Formula	Space group	Method	Remark	Result
tetragonal Ag2Cu2TiS4	I-42m, no. 121	r2SCAN meta-GGA	signs depend on the cell's orientation	piezoelectric strain constant d14 -19.7 pC/N; piezoelectric strain constant d36 -1.9 pC/N
rhombohedral Y2MnSnO6	R3, no. 146	r2SCAN+U and HSE06	signs depend on the cell's orientation	piezoelectric strain constant d11 -0.4 pC/N; piezoelectric strain constant d14 2.2 pC/N; piezoelectric strain constant d15 4.7 pC/N; piezoelectric strain constant d22 0.4 pC/N; piezoelectric strain constant d31 -0.5 pC/N; piezoelectric strain constant d33 10.4 pC/N
cubic FeN	F-43m, no. 216	PBEsol+U	signs depend on the cell's orientation	piezoelectric strain constant d14 -6.7 pC/N
triclinic BaGa2SiSe6	P1, no. 1	r2SCAN+rVV10 and r2SCAN	signs depend on the cell's orientation	piezoelectric strain constant d21 1.7 pC/N; piezoelectric strain constant d22 -5.0 pC/N; piezoelectric strain constant d23 0.2 pC/N; piezoelectric strain constant d24 -4.1 pC/N; piezoelectric strain constant d25 -9.8 pC/N; piezoelectric strain constant d26 -4.4 pC/N
orthorhombic Ca2ZnBi2	Cmc21, no. 36	r2SCAN+rVV10 and r2SCAN	signs depend on the cell's orientation	piezoelectric strain constant d15 -1.9 pC/N; piezoelectric strain constant d24 -12.6 pC/N; piezoelectric strain constant d31 -16.5 pC/N; piezoelectric strain constant d32 -26.0 pC/N; piezoelectric strain constant d33 74.3 pC/N
monoclinic La3AlCrS7	P21, no. 4	r2SCAN and PBEsol+U	signs depend on the cell's orientation	piezoelectric strain constant d14 3.2 pC/N; piezoelectric strain constant d16 2.7 pC/N; piezoelectric strain constant d21 12.9 pC/N; piezoelectric strain constant d22 -29.6 pC/N; piezoelectric strain constant d23 11.7 pC/N; piezoelectric strain constant d25 -0.9 pC/N
BiSbTeSe2	R3m	r2SCAN+rVV10 and r2SCAN	signs depend on the cell's orientation	piezoelectric strain constant d15 31.1 pC/N; piezoelectric strain constant d22 -8.3 pC/N; piezoelectric strain constant d31 -2.0 pC/N; piezoelectric strain constant d33 20.0 pC/N
triclinic GaPSe3S	P1, no. 1	r2SCAN+rVV10 and r2SCAN	signs depend on the cell's orientation	piezoelectric strain constant d31 -1.8 pC/N; piezoelectric strain constant d32 1.2 pC/N; piezoelectric strain constant d33 1.3 pC/N; piezoelectric strain constant d34 -0.7 pC/N; piezoelectric strain constant d35 -1.7 pC/N; piezoelectric strain constant d36 6.3 pC/N
orthorhombic SrZnF4	Cmc21, no. 36	r2SCAN meta-GGA	signs depend on the cell's orientation	piezoelectric strain constant d15 1.7 pC/N; piezoelectric strain constant d24 37.9 pC/N; piezoelectric strain constant d31 3.6 pC/N; piezoelectric strain constant d32 2.4 pC/N; piezoelectric strain constant d33 -8.3 pC/N
Hf2ON2	P1	r2SCAN meta-GGA	signs depend on the cell's orientation	piezoelectric strain constant d31 -0.6 pC/N; piezoelectric strain constant d32 0.1 pC/N; piezoelectric strain constant d33 0.5 pC/N; piezoelectric strain constant d34 -1.8 pC/N; piezoelectric strain constant d35 -0.5 pC/N; piezoelectric strain constant d36 0.0 pC/N
monoclinic Sr3La(CN2)2F5	Cm, no. 8	r2SCAN meta-GGA	signs depend on the cell's orientation	piezoelectric strain constant d11 -1.0 pC/N; piezoelectric strain constant d12 -4.8 pC/N; piezoelectric strain constant d13 3.6 pC/N; piezoelectric strain constant d15 5.2 pC/N; piezoelectric strain constant d24 1.0 pC/N; piezoelectric strain constant d26 -24.0 pC/N
hexagonal TlGe3TaO9	P-6c2, no. 188	r2SCAN meta-GGA	signs depend on the cell's orientation	piezoelectric strain constant d22 -1.5 pC/N
tetragonal Al2SeS2	I41md, no. 109	r2SCAN+rVV10 and r2SCAN	signs depend on the cell's orientation	piezoelectric strain constant d15 -5.1 pC/N; piezoelectric strain constant d31 -2.2 pC/N; piezoelectric strain constant d33 2.7 pC/N
monoclinic Ag3In2GaSe6	C2, no. 5	r2SCAN+rVV10 and r2SCAN	signs depend on the cell's orientation	piezoelectric strain constant d34 20.5 pC/N; piezoelectric strain constant d36 0.0 pC/N
monoclinic Cu2Al2Se3S	C2, no. 5	r2SCAN meta-GGA	signs depend on the cell's orientation	piezoelectric strain constant d14 0.1 pC/N; piezoelectric strain constant d16 -0.9 pC/N; piezoelectric strain constant d21 -0.9 pC/N; piezoelectric strain constant d22 0.6 pC/N; piezoelectric strain constant d23 0.9 pC/N; piezoelectric strain constant d25 0.3 pC/N
Pb4Zr3TiO12	Pm	r2SCAN meta-GGA	signs depend on the cell's orientation	piezoelectric strain constant d31 -69.9 pC/N; piezoelectric strain constant d32 17.1 pC/N; piezoelectric strain constant d33 61.1 pC/N; piezoelectric strain constant d35 -2.8 pC/N
trigonal Sr2LaF7	P3m1, no. 156	r2SCAN meta-GGA	signs depend on the cell's orientation	piezoelectric strain constant d15 5.6 pC/N; piezoelectric strain constant d22 -12.0 pC/N; piezoelectric strain constant d31 1.1 pC/N; piezoelectric strain constant d33 -6.1 pC/N
SrLaON	R3m	r2SCAN meta-GGA	signs depend on the cell's orientation	piezoelectric strain constant d15 -44.0 pC/N; piezoelectric strain constant d22 13.6 pC/N; piezoelectric strain constant d31 -1.0 pC/N; piezoelectric strain constant d33 -2.0 pC/N
rhombohedral MgZnS2	R3m, no. 160	r2SCAN meta-GGA	signs depend on the cell's orientation	piezoelectric strain constant d15 5.6 pC/N; piezoelectric strain constant d22 1.6 pC/N; piezoelectric strain constant d31 1.5 pC/N; piezoelectric strain constant d33 -3.0 pC/N
tetragonal HgCdTe2	I-42d, no. 122	r2SCAN+rVV10 and r2SCAN	signs depend on the cell's orientation	piezoelectric strain constant d14 4.2 pC/N; piezoelectric strain constant d36 4.0 pC/N
rhombohedral MgHgSeS	R3m, no. 160	r2SCAN+rVV10 and r2SCAN	signs depend on the cell's orientation	piezoelectric strain constant d15 -3.7 pC/N; piezoelectric strain constant d22 10.7 pC/N; piezoelectric strain constant d31 4.9 pC/N; piezoelectric strain constant d33 -9.7 pC/N
monoclinic MgZnSe2	Cm, no. 8	r2SCAN+rVV10 and r2SCAN	signs depend on the cell's orientation	piezoelectric strain constant d31 0.8 pC/N; piezoelectric strain constant d32 -1.8 pC/N; piezoelectric strain constant d33 1.0 pC/N; piezoelectric strain constant d35 -3.3 pC/N
Cu2ZnSiSe3S	Cm	r2SCAN meta-GGA	signs depend on the cell's orientation	piezoelectric strain constant d11 -0.2 pC/N; piezoelectric strain constant d12 0.2 pC/N; piezoelectric strain constant d13 0.2 pC/N; piezoelectric strain constant d15 -0.4 pC/N; piezoelectric strain constant d24 1.2 pC/N; piezoelectric strain constant d26 0.4 pC/N
cubic Mg3CdTe4	P-43m, no. 215	r2SCAN+rVV10 and r2SCAN	signs depend on the cell's orientation	piezoelectric strain constant d14 7.2 pC/N